Calculated properties

- NbN(100) (Fm-3m) deposited on Sc2O2S(0001) (P63/mmc): r2SCAN+rVV10 with HSE06 band edges (remark: this method failed a lab check: a barrier's change between two metals on one substrate) electron barrier 0.893 eV, hole barrier 2.35 eV